DFT results

Task: estimate the r2SCAN result for the junction of (110)-oriented bcc tungsten and (111)-oriented fcc copper with 7 atoms of chlorine per nm² between them (stack given from the bottom upwards, 14:18 matched surface cells, coherency strain up to 1.3%, azimuthal misorientation 6° between successive crystals' close-packed rows) (remark: this method missed its lab check; an idealized interface; the parted faces rebuild).
Answer: interface-stack work of separation, weakest plane 0.98 J/m^2

Q: What does PBEsol give for the Σ21 (111) twist grain boundary in fluorite NiSi2 (remark: not checked against measurements)?
A: The work of separation is 1.68 J/m^2.